Within r²SCAN, monoclinic ZnMgCa (P21/c, No. 14) is found to have an interband ε_2 at 3 eV of 4.2 and an interband ε_2 at 5 eV of 3.6.
Within r²SCAN, hexagonal Ir12Sc2P7 (P-6, No. 174) is found to have an interband ε_2 at 3 eV of 18 and an interband ε_2 at 5 eV of 12.